Simulation summary

DFT-r2SCAN gives monoclinic TaTi2Nb3Pt2 (C2) a mean distance from Ta to its 14 nearest neighbours of 2.972 Å and a mean distance from Ti to its 14 nearest neighbours of 2.972 Å.

DFT-r2SCAN gives orthorhombic TaVCu (Cmmm) a mean distance from Ta to its 14 nearest neighbours of 2.851 Å.